Computed values

Fe3Ni [Immm, orthorhombic], 4 GPa; DFT-r2SCAN; density of states N(E) averaged over approximately E_F ± 0.2 eV: 0.711 states/eV per atom; average electron speed at the Fermi level: 3.629 10⁵ m/s; spin polarization around the Fermi energy: -62.72 %; largest local spin magnetic moment μ_spin: 2.850 μ_B
Ti2Nb2C3 [C2/m], on the lattice of W2Nb2C3; GAM; density of states N(E) averaged over approximately E_F ± 0.2 eV: 0.390 states/eV per atom
WCo5 [Cmmm]; DFT-PBEsol; density of states N(E) averaged over approximately E_F ± 0.2 eV: 1.276 states/eV per atom; spin polarization around the Fermi energy: -25.58 %; largest local spin magnetic moment μ_spin: 0.980 μ_B
Sn3S3Se2Te [P3m1], +1.6% biaxial strain in the (0001) plane; r2SCAN+D3(BJ) (remark: doubtful: the average over energy may be far from the value at the Fermi level itself, and can even change the other way); density of states N(E) averaged over approximately E_F ± 0.2 eV: 0.119 states/eV per atom
S2Se2Te2Zr3 [P-3m1, trigonal], ε_biax = -2% in the (0001) plane; rev-vdW-DF2; density of states N(E) averaged over approximately E_F ± 0.2 eV: 0.268 states/eV per atom; E(ε) − E(0): 8.245 meV/atom; mean biaxial stress (tension positive): -2.325 GPa
LaNb2Al4 [I4/mmm]; LDA+U; density of states N(E) averaged over approximately E_F ± 0.2 eV: 0.774 states/eV per atom
NiSbSn [R-3m, rhombohedral]; DFT (LDA); density of states N(E) averaged over approximately E_F ± 0.2 eV: 0.493 states/eV per atom
CaCuRuSi2 [I-4m2, tetragonal], ε_biax = -1.5% in the (001) plane; DFT-PBEsol; density of states N(E) averaged over approximately E_F ± 0.2 eV: 0.541 states/eV per atom; mean biaxial stress (tension positive): -2.344 GPa